First-principles data

1. C (10-11) in No. 148, 13.4 Å film, hydrogen-capped: HSE06@PBE ionization energy 4.55 eV
2. α-cristobalite SiO2 in P41212, (100) surface, 7.5 Å film: PBE+D3(BJ) (remark: doubtful: it includes the strain energy of another functional's geometry) γ_surf 0.61 J/m2 [experiment: SiO2 (amorphous): mean surface energy 0.26 J/m² (296 K, total surface energy, anhydrous, heat of solution)]
3. Tl, (0001)-oriented slab, about 14 Å thick, with Cd for the outermost Tl: LDA electronic DOS in a window of about ±0.2 eV centered on the Fermi energy 0.632 states/eV per atom
4. Al2AsSb (11-20) in No. 160, 8.4 Å film: PBEsol ionization energy 5.09 eV